(110)-oriented Ti₂MoAu surface [No. 225], 6.7 Å film / HISS / work function φ: 4.60 eV
(101)-oriented Ir₅ZnAl₄ surface [No. 123], 11.7 Å film / hybrid DFT (HSE06) / work function φ: 3.77 eV